First-principles data

crystal; case; theory; remark; result
amorphous SiO₂ surface with an OH density of 4.1 nm⁻²; iodoethane adsorbed, 1.45 nm² cell, gas at 10 Pa; transition-state theory on rev-vdW-DF2//r²SCAN+rVV10; "not checked against measurements; one patch of a glass that a learned potential made; the slab has a lower form"; log10 of the equilibrium fractional coverage by the intact molecule, ignoring reactions (250 °C) -6.1
clean (0001) surface of ruthenium; "tricarbonyl(trimethylenemethane)ruthenium adsorbed on a full inhibitor layer of CF3COOH (bound by CF3COOH → C2O2F3* + ½ H2; 6.3 per nm²), less one molecule per cell,, 1.57 nm² cell, gas at 10 Pa"; transition-state theory on rev-vdW-DF2//r²SCAN+rVV10; "not checked against measurements; with estimated vibrations"; log10 of the equilibrium fractional coverage by the intact molecule, ignoring reactions (250 °C) -12.0
amorphous Al₂O₃ surface with an OH density of 7.2 nm⁻²; "bis(ethylcyclopentadienyl)ruthenium adsorbed on a full inhibitor layer of acetylacetone (enol) (bound by Hacac + OH* → C5H7O2* + H2O; 3.6 per nm²), 1.11 nm² cell, gas at 10 Pa"; transition-state theory on HSE06-D3(BJ)//r²SCAN+rVV10; "not checked against measurements; crowded by its periodic images; one patch of a glass that a learned potential made; the slab has a lower form; with estimated vibrations"; log10 of the equilibrium fractional coverage by the intact molecule, ignoring reactions (250 °C) -7.8
clean (110) surface of molybdenum; "bis(cyclopentadienyl)dihydridomolybdenum adsorbed on a full inhibitor layer of aniline (bound by aniline → C6H6N* + ½ H2; 2.6 per nm²), less one molecule per cell,, 1.54 nm² cell, gas at 10 Pa"; transition-state theory on optB88-vdW//r²SCAN+rVV10; "not checked against measurements; with estimated vibrations"; log10 of the equilibrium fractional coverage by the intact molecule, ignoring reactions (250 °C) 0.0
amorphous HfO₂ surface with an OH density of 6.7 nm⁻²; "(cyclopentadienyl)tris(dimethylamido)hafnium adsorbed on a full inhibitor layer of butanoic acid (bound by nPrCOOH + OH* → C4H7O2* + H2O; 5.0 per nm²), less one molecule per cell,, 1.19 nm² cell, gas at 10 Pa"; transition-state theory on r²SCAN+rVV10; "not checked against measurements; one patch of a glass that a learned potential made; with estimated vibrations"; log10 of the equilibrium fractional coverage by the intact molecule, ignoring reactions (250 °C) -6.7
bare Cu(111); "RuO4 adsorbed on a full inhibitor layer of (dimethylamino)dimethyl(octyl)silane (bound by SiMe2(nOct)(NMe2) → SiC12H28N* + ½ H2; 1.3 per nm²), 1.48 nm² cell, gas at 10 Pa"; transition-state theory on rev-vdW-DF2//r²SCAN+rVV10; "not checked against measurements; with estimated vibrations"; log10 of the equilibrium fractional coverage by the intact molecule, ignoring reactions (250 °C) 0.0
a-Si₃N₄ with 4.3 NH₂/nm² and 4.3 NH/nm²; "MoO2Cl2 adsorbed on a full inhibitor layer of phenol (bound by phenol → C6H5O* + H*; 1.7 per nm²), less one molecule per cell,, 1.16 nm² cell, gas at 10 Pa"; transition-state theory on HSE06-D3(BJ)//r²SCAN+rVV10; "not checked against measurements; one patch of a glass that a learned potential made; the slab has a lower form; with estimated vibrations"; log10 of the equilibrium fractional coverage by the intact molecule, ignoring reactions (400 °C) -2.1
hydroxylated ZrO₂(1̄11) in the monoclinic phase, with 4.5 bridging OH/nm²; "H2O adsorbed on a full inhibitor layer of acetic acid (bound by AcOH + OH* → C2H3O2* + H2O; 4.5 per nm²), 1.33 nm² cell, gas at 10 Pa"; transition-state theory on r²SCAN+rVV10; this method missed its lab check on layers' densities and losses; log10 of the equilibrium fractional coverage by the intact molecule, ignoring reactions (250 °C) -0.9